First-principles data

free-standing HfO₂ slab (parent phase: polar orthorhombic Pca21, orientation: (101), cation layers: 8), polar axis c, with 2 × (O replaced by 2 F) on each face per 36 Å² cell by r²SCAN+rVV10 (remark: not checked against measurements; includes the effect of the field from its faces' net charge; the bare film is only metastable; it may have no barrier to the lower form; only metastable) => reaction energy relative to the bare film per O replaced by 2 F, consuming HF and releasing H₂O (negative if favorable) -2.765 eV
O(2×2)/Ru(0001) surface with hcp-site O at 1/4 ML coverage, C atom (bonded to 3 H and Pt; C-Pt 2.12 Å) of intact adsorbed Pt(MeCp)Me3, coverage 0.99 per nm² by RPBE ΔSCF on r²SCAN+rVV10 geometries (remark: its lab check passed, but had no case like this; partly dissociated, with a bond stretched by over 18%) => C 1s BE (vs. EF, one-point calibration to experiment) 283.16 eV
bare Cu(111), C atom (bonded to O and Co) of intact adsorbed Co(CO)3(NO), coverage 1.14 per nm² by RPBE ΔSCF on r²SCAN+rVV10 geometries (remark: not checked against measurements) => C 1s BE shift (adsorbate-free surface WF added, ref. C bound to O and Co in Co(CO)₃(NO) gas) -2.79 eV
4-layer GaSe with AbbA CaaC AccA CaaC stacking, sites lettered from the bottom, anions in capitals by rev-vdW-DF2 with spin-orbit coupling (remark: not checked against measurements) => valence-band maximum (VBM) energy referenced to the upper vacuum level, at a fraction 0.11 of the path from Γ to K -5.414 eV, proportion of the valence-band-edge state localised in layer 1 from the bottom 17 %, proportion of the valence-band-edge state localised in layer 2 from the bottom 36 %, proportion of the valence-band-edge state localised in layer 3 from the bottom 33 %, proportion of the valence-band-edge state localised in layer 4 from the bottom 13 %, CBM energy at the Γ point referenced to the top-surface vacuum level -4.390 eV